crystal; case; functional; remark; classical capture barrier from the configuration-coordinate curves (hole capture at charge +1) [eV]
monoclinic hafnia; Co at the Hf position, total magnetization (μB): 3 for q = +2, 2 for q = +1, metastable minimum for q = +1; hybrid DFT (HSE06); "the same atoms are lower as another defect; the spin is unsure; a real capture probably passes through an excited state; the host also self-traps holes; such barriers missed their lab check, and real ones can be far lower"; 0.09